First-principles data

When the reaction of adsorbed NH3 with adsorbed oxygen to form adsorbed NH2 and adsorbed OH on Al/Cu-terminated η2-CuAl(001), with cell axes ordered b < c < a is calculated with harmonic transition-state theory on r2SCAN+rVV10//rev-vdW-DF2 (remark: the same calculation in rev-vdW-DF2 missed its lab check on barriers), the log10 of the backward rate constant in s⁻¹ (300 °C, per site at unit coverages) is 11.0.
We ran harmonic transition-state theory on r2SCAN+rVV10//rev-vdW-DF2 on HCOOH* → CHOH* + O* on acac-precovered Ir(211) (1.6 acac/nm²) (1.82 nm² cell, acac: acetylacetonate) (remark: the same calculation in rev-vdW-DF2 missed its lab check on clean surfaces' barriers; the layer has a lower arrangement that the search missed; counts from the reactant's rearranged layer; the top may be too high, as its layer is in a higher form than the reactant's; the search may have missed a lower arrangement of the layer) and found that its log10 of the backward rate constant in s⁻¹ (300 °C, per site at unit coverages) is -1.0.
We ran harmonic transition-state theory on r2SCAN+rVV10//rev-vdW-DF2 on SiBr3CH3* → SiBr3* + CH3* on the Sc/Si-terminated ScSi(010) surface (lattice parameters c < a < b) (remark: the same calculation in rev-vdW-DF2 missed its lab check on barriers; it probably has a faster way to split; only an estimate, as no saddle converged; a reactant or product has no intact minimum) and found that its log10 of the backward rate constant in s⁻¹ (300 °C, per site at unit coverages) is 3.0.
We ran harmonic transition-state theory on rev-vdW-DF2 on the reaction HCl* → Cl* + H* on Si/Ti-terminated C54-TiSi2(131) (axes a < b < c) (remark: this method missed its lab check on barriers; no saddle, as the path falls straight to the products; a reactant or product has no intact minimum) and found that its log10 of the backward rate constant in s⁻¹ (300 °C, per site at unit coverages) is -4.4.
We ran harmonic transition-state theory on RPBE//rev-vdW-DF2 on SiH3Cl* → SiH2Cl* + H* on I-precovered, Si-terminated Mo3Si(110) (5.9 I/nm²) (in-plane cell area 1.35 nm²) (remark: the layer rearranges into a higher form than its reference, and a lower one may exist; getting through the layer probably has a higher barrier) and found that its log10 of the backward rate constant in s⁻¹ (300 °C, per site at unit coverages) is 13.1 and its log10 of the reaction probability per collision from the gas (300 °C, if the layer doesn't block it) is -17.3.
When the reaction Al(CH3CH(CH2)CH3)(EtCp)* → Al(EtCp)* + CH3CH(CH2)CH3* on Al/Ru-terminated RuAl(110) is calculated with harmonic transition-state theory on optB88-vdW//rev-vdW-DF2 (remark: the same calculation in rev-vdW-DF2 missed its lab check on barriers), the log10 of the backward rate constant in s⁻¹ (300 °C, per site at unit coverages) is 6.8.
When the reaction Mo(CH3C(O)CC(CH3)O)(acac)* → Mo(acac)* + CH3C(O)CC(CH3)O* on Mo(110) precovered with 11.4 O per nm² (1.75 nm² cell, acac: acetylacetonate) is calculated with harmonic transition-state theory on optB88-vdW//rev-vdW-DF2 (remark: the same calculation in rev-vdW-DF2 missed its lab check on clean surfaces' barriers; the layer has a lower arrangement that the search missed; the layer rearranges into a higher form than its reference, and a lower one may exist; the barrier may be too low, as DFT didn't follow the whole path), the log10 of the backward rate constant in s⁻¹ (300 °C, per site at unit coverages) is -11.5.
We ran harmonic transition-state theory on rev-vdW-DF2 on the reaction Ir(PF3)* → Ir* + PF3* on Si-terminated IrSi(011) (axes b < a < c) precovered with 10.2 P per nm² (in-plane cell area 1.57 nm²) (remark: this method missed its lab check on clean surfaces' barriers; the surface itself rearranges; the layer rearranges into a higher form than its reference, and a lower one may exist; an adsorbed state may be short-lived) and found that its log10 of the backward rate constant in s⁻¹ (300 °C, per site at unit coverages) is 10.9.
When SiH3Cl* dissociating to SiH3* + Cl* on Co/Si-terminated CoSi(100) at 0.6 iPr-dad/nm² (1.56 nm² cell, iPr-dad: 1,4-diisopropyl-1,4-diazabutadiene) is calculated with harmonic transition-state theory on r2SCAN+rVV10//rev-vdW-DF2 (remark: the same calculation in rev-vdW-DF2 missed its lab check on clean surfaces' barriers; the energy of spin polarization is rev-vdW-DF2's; the slab's lower magnetic state isn't used), the log10 of the backward rate constant in s⁻¹ (300 °C, per site at unit coverages) is 7.0.
When the reaction Cu(acac)* → Cu(CH3C(O)CHC(CH2)O)* + H* on Al/Cu-terminated θ-CuAl2(101) (acac: acetylacetonate) is calculated with harmonic transition-state theory on RPBE//rev-vdW-DF2 (remark: a lower minimum than the products' lies just after the saddle), the log10 of the backward rate constant in s⁻¹ (300 °C, per site at unit coverages) is 4.9.
When the bond-breaking step CH3OH* → CH3O* + hydrogen adatom on ruthenium (10-15) with a preadsorbed C2H5 density of 5.9 nm⁻² (in-plane cell area 1.35 nm²) is calculated with harmonic transition-state theory on rev-vdW-DF2 (remark: this method missed its lab check on clean surfaces' barriers; the layer rearranges into a higher form than its reference, and a lower one may exist; the layer rearranges into a lower form than its reference; the layer has a lower arrangement that the search missed; the search may have missed a lower arrangement of the layer), the log10 of the backward rate constant in s⁻¹ (300 °C, per site at unit coverages) is 5.4.
We ran harmonic transition-state theory on RPBE//rev-vdW-DF2 on the reaction Ta((CH3)3CN)(N(CH3)2)3(NH3)* → Ta((CH3)3CN)(N(CH3)2)2(NH3)* + N(CH3)2* on N-terminated ε-TaN(10-11) and found that its log10 of the backward rate constant in s⁻¹ (300 °C, per site at unit coverages) is -8.3.
When the reaction Al(C2H5)2(Cp)* → Al(C2H5)2* + (Cp)* on Al-terminated NiAl(100) is calculated with harmonic transition-state theory on optB88-vdW//rev-vdW-DF2 (remark: the same calculation in rev-vdW-DF2 missed its lab check on barriers; no saddle was found on the path), the log10 of the backward rate constant in s⁻¹ (300 °C, per site at unit coverages) is 6.4 and the log10 of the reaction probability per collision from the gas (300 °C) is 0.0.
When the reaction NH3* + F* → NH2* + HF* on Si-terminated Mo5Si3(110) is calculated with harmonic transition-state theory on rev-vdW-DF2 (remark: this method missed its lab check on barriers), the log10 of the backward rate constant in s⁻¹ (300 °C, per site at unit coverages) is 7.2.
We ran harmonic transition-state theory on rev-vdW-DF2 on dissociation of adsorbed SiH2Cl2 into adsorbed SiH2Cl and adsorbed Cl on Ni-terminated δ-Ni2Si(100), axes ordered b < a < c, at a CO precoverage of 5.7 nm⁻² (in-plane cell area 1.05 nm²) (remark: this method missed its lab check on clean surfaces' barriers; the layer rearranges into a higher form than its reference, and a lower one may exist; the barrier may be too high, as the path starts above the reactants' lowest state; the saddle has no imaginary mode on a rigid slab; the barrier may be too low, as DFT didn't follow the whole path) and found that its log10 of the backward rate constant in s⁻¹ (300 °C, per site at unit coverages) is 3.2.
We ran harmonic transition-state theory on rev-vdW-DF2 on Si2H6* → SiH3SiH2* + H* on acac-precovered Rh(211) (1.7 acac/nm²) (1.78 nm² cell, acac: acetylacetonate) (remark: this method missed its lab check on clean surfaces' barriers; only an estimate, as no saddle converged) and found that its log10 of the backward rate constant in s⁻¹ (300 °C, per site at unit coverages) is -20.7 and its log10 of the reaction probability per collision from the gas (300 °C, if the layer doesn't block it) is -16.5.
When H2* → 2 H* on Al-terminated Al3Ti(110) with 8.6 I atoms per nm² preadsorbed (in-plane cell area 1.4 nm²) is calculated with harmonic transition-state theory on optB88-vdW//rev-vdW-DF2 (remark: the same calculation in rev-vdW-DF2 missed its lab check on clean surfaces' barriers; the surface itself rearranges; the layer rearranges into a lower form than its reference; an adsorbed state may be short-lived; the layer has a lower arrangement that the search missed; counts from the reactant's rearranged layer; the top may be too high, as its layer is in a higher form than the reactant's; the search may have missed a lower arrangement of the layer; may include a further rebuilding of the surface; a lower path may have been missed; DFT didn't follow the whole path), the log10 of the backward rate constant in s⁻¹ (300 °C, per site at unit coverages) is -2.4.
When the reaction MoH2(NH3)Cp2* → MoH2Cp2* + NH3* on Mo/N-terminated β-Mo2N(001) is calculated with harmonic transition-state theory on RPBE//rev-vdW-DF2 (remark: an adsorbate's ring lies on the surface, and has nearly left its metal; the program warned about an electronic state; the barrier may be far too high, as the path may not begin at the reactant's lowest pose), the log10 of the backward rate constant in s⁻¹ (300 °C, per site at unit coverages) is -3.2.
We ran harmonic transition-state theory on r2SCAN+rVV10//rev-vdW-DF2 on the reaction SiH4* → SiH3* + H* on Ru/Si-terminated CsCl-type RuSi(110) precovered with 2.1 tmm per nm² (0.97 nm² cell, tmm: trimethylenemethane) (remark: the same calculation in rev-vdW-DF2 missed its lab check on clean surfaces' barriers) and found that its log10 of the backward rate constant in s⁻¹ (300 °C, per site at unit coverages) is 8.1 and its log10 of the reaction probability per collision from the gas (300 °C, if the layer doesn't block it) is 0.0.
When the reaction Hf(NH3)CpCl3* → HfCpCl3* + NH3* on Hf/N-terminated HfN(100) is calculated with harmonic transition-state theory on r2SCAN+rVV10//rev-vdW-DF2 (remark: the same calculation in rev-vdW-DF2 missed its lab check on barriers; the barrier may be far too high, as the path may not begin at the reactant's lowest pose), the log10 of the backward rate constant in s⁻¹ (300 °C, per site at unit coverages) is 3.0.
We ran harmonic transition-state theory on optB88-vdW//rev-vdW-DF2 on the reaction TiCpCl2* → TiCl2* + (Cp)* on Si/Ti-terminated Ti5Si3(0001) (remark: the same calculation in rev-vdW-DF2 missed its lab check on barriers; the program warned about an electronic state) and found that its log10 of the backward rate constant in s⁻¹ (300 °C, per site at unit coverages) is 8.6.
When the reaction PtO(Cp)* → Pt(Cp)* + O* on Pt(111) is calculated with harmonic transition-state theory on optB88-vdW//rev-vdW-DF2 (remark: the same calculation in rev-vdW-DF2 missed its lab check on barriers), the log10 of the backward rate constant in s⁻¹ (300 °C, per site at unit coverages) is 6.4.
We ran harmonic transition-state theory on r2SCAN+rVV10//rev-vdW-DF2 on the reaction Ti(NH2)CpCl3* → TiCpCl3* + NH2* on N/Ti-terminated TiN(100) (remark: the same calculation in rev-vdW-DF2 missed its lab check on barriers; an adsorbed state has a lower form, perhaps behind a barrier) and found that its log10 of the backward rate constant in s⁻¹ (300 °C, per site at unit coverages) is 9.6.
When the reaction NiCl2* → NiCl* + Cl* on Si-terminated NiSi2(111) precovered with 7.8 H per nm² (1.15 nm² cell) is calculated with harmonic transition-state theory on RPBE//rev-vdW-DF2 (remark: an adsorbed state may be short-lived; the layer rearranges into a higher form than its reference, and a lower one may exist), the log10 of the backward rate constant in s⁻¹ (300 °C, per site at unit coverages) is 5.5.